compound; case; method; mean distance to the nearest neighbour [Å]; height between the outermost atoms [Å]; distance from a replaced site to the nearest atom of the rest of the film [Å]
La3GeN; (100) film, about 10 Å thick (on the ordered crystal's own axes), with Ce for the outermost La; DFT (PBEsol); 2.531; 9.359; 2.109